Simulation summary

* amorphous SiO2 with 4.1 OH per nm², reacted Zr(NEtMe)4 (turned into C12H34N4Zr (with H2 from the slab, on O)), coverage 0.69 per nm²: r2SCAN on r2SCAN+rVV10 geometries (remark: one small patch, and a learned potential made the glass; the surface is metastable, as it has a lower form; other products may be lower) adsorption-induced vacuum level shift ΔE_vac (relative to the surface without adsorbate) -1.48 eV